pristine Al(111), W atom (in Cl3W; bonded to 3 Cl, and to 6 Al of the surface) of the adsorbed product of the step WCl4* → WCl3* + Cl* (earlier: WCl5 dissociates at its bond to Cl), areal coverage of 0.91 per square nanometer
functional: r2SCAN+rVV10
remark: the product may have lower forms
shortest bond length W-Cl: 2.59 Å
longest bond length W-Cl: 2.64 Å
shortest bond length W-Al (to the surface): 2.55 Å
longest bond length W-Al (to the surface): 2.68 Å
height above the adsorbate-free surface's top heavy atom: 1.7 Å